## Pt(111)/CaO2(001)
r²SCAN+rVV10 results
remark: this method failed a lab check: work of separation
work of separation: 0.724 J/m²

## GdScO3(110)/hexagonal MoS2(0001)
r²SCAN+rVV10 results
work of separation: 0.420 J/m²
shortest distance across: 2.98 Å
interface dipole: -0.417 eV

## Pt(111)/LaMg(111)
r²SCAN+rVV10 results
work of separation: 4.22 J/m²
shortest distance across: 2.70 Å
contact potential: 3.34 eV

## PrHg(110)/cubic BN(110)
r²SCAN+rVV10 results
remark: this method failed a lab check: work of separation
work of separation: 1.19 J/m²

## Y(0001)/Al-terminated Ti2AlC(0001) stack
r²SCAN+rVV10 results
work of separation: 2.66 J/m²
work of adhesion (at most twice the metal's surface energy): 2.42 J/m²
contact angle: 0 degrees
spacing: 2.46 Å

## R-3m RbErO2(0001) on Fd-3m Ge(111)
r²SCAN+rVV10 results
work of separation: 0.497 J/m²
shortest distance across: 3.72 Å
interface dipole: -3.83 eV

## W(110) on HfO2(111) (baddeleyite structure)
r²SCAN+rVV10 results
remark: this method failed a lab check: a work of adhesion's change between two substrates
work of separation: 1.75 J/m²
work of adhesion (at most twice the metal's surface energy): 1.75 J/m²
contact angle: 124 degrees

## BaB2O4(11-20)/Ge(111)
r²SCAN+rVV10 results
work of separation: 0.878 J/m²
shortest distance across: 1.91 Å
interface dipole: -2.54 eV

## LiPd(10-10)/AlAs(110)
r²SCAN+rVV10 results
remark: this method failed a lab check: work of separation
work of separation: 2.07 J/m²

## NaN3(01-12)/Si(100)
r²SCAN+rVV10 results
work of separation: 0.554 J/m²
shortest distance across: 1.93 Å
interface dipole: -2.38 eV

## Pr2O2Te(103)/rhombohedral BaTiO3(11-20)
r²SCAN+rVV10 results
work of separation: 1.28 J/m²
shortest distance across: 1.99 Å
interface dipole: -0.178 eV

## Au(111)/ZnAl2Se4(001)
r²SCAN+rVV10 results
remark: this method failed a lab check: work of separation
work of separation: 0.862 J/m²

## Hf2Si(001)/LaTe(100)
r²SCAN+rVV10 results
work of separation: 1.86 J/m²
shortest distance across: 2.94 Å
contact potential: 1.62 eV

## Sc2Se3(001)/Ba2TiSi2O8(110)
r²SCAN+rVV10 results
work of separation: 1.21 J/m²
shortest distance across: 1.98 Å
interface dipole: 1.02 eV

## TaSe3(001)/MoSi2(001)
r²SCAN+rVV10 results
work of separation: 0.971 J/m²
shortest distance across: 2.33 Å
contact potential: 0.968 eV

## KCl(110)/AgGaTe2(110)
r²SCAN+rVV10 results
work of separation: 0.393 J/m²
shortest distance across: 2.46 Å
interface dipole: -1.64 eV